* In5P2Sb3 (#71): r2SCAN meta-GGA D(E) averaged from about 0.2 eV below to about 0.2 eV above EF 0.505 states/eV per atom
* MnRh2Al4 (#166): DFT-LDA D(E) averaged from about 0.2 eV below to about 0.2 eV above EF 0.371 states/eV per atom, spin polarisation in the vicinity of the Fermi level -21.55 %, largest local spin magnetic moment μ_spin 2.794 Bohr magnetons
* PrNiO2 (#123): r2SCAN meta-GGA D(E) averaged from about 0.2 eV below to about 0.2 eV above EF 0.682 states/eV per atom, Fermi velocity averaged over the Fermi surface 1.044 10⁵ m/s, spin polarisation in the vicinity of the Fermi level 96.73 %, largest local spin magnetic moment μ_spin 1.928 Bohr magnetons
* Pd2AgGe (#123), fixed Pd2AgSn cell: optPBE-vdW (remark: doubtful: it relaxed to a cell whose proportions differ from the given one's by over 8%) D(E) averaged from about 0.2 eV below to about 0.2 eV above EF 0.604 states/eV per atom, Fermi velocity averaged over the Fermi surface 4.096 10⁵ m/s